B3LYP-D4/C-PCM with no outer waters gives [Hf(H₂O)₈]⁴⁺ in the aqueous phase (SAP geometry, singlet spin state) a d_min(Hf–OH2) of 2.205 Å and a maximum Hf–O(water) bond length of 2.238 Å.